Computed values

r2SCAN+rVV10 gives SiHCl$_3$ on the unpassivated (111) face of bixbyite-phase In$_2$O$_3$ (non-dissociative adsorption, θ = 0.56 nm⁻²) (remark: at best metastable, as a reacted form is lower in r2SCAN+rVV10) a closest bonding distance of adsorbate Cl to surface In of 2.62 Å, a closest bonding distance of adsorbate Si to surface O of 1.76 Å, a largest change in silicon-chlorine bond length on adsorption of 0.191 Å and a largest change in silicon-hydrogen bond length on adsorption of 0.007 Å.